r²SCAN run on NiTiSi4 [P4/mmm, #123], Cu_Ni, 1 in 4 finished: substitution energy = 1.57 eV
PET-OMat-S (machine-learned potential) run on SrHBr [P4/nmm, #129], Cl_Br, 1 in 16 finished: substitution energy = -0.52 eV